First-principles data

Calculations on an α-In2Se3-type monolayer of In2Se3 (at -4% biaxial strain, relaxed from a polar start, fourfold metal below and sixfold above) with HSE06 on r2SCAN+rVV10 geometries (remark: not checked against measurements; another form is lower than the polar one) yield an out-of-plane dipole moment per unit area P_2D (positive upward) of -12.83 pC/m and a vacuum-to-vacuum electrostatic potential step (top minus bottom) of -1.449 V.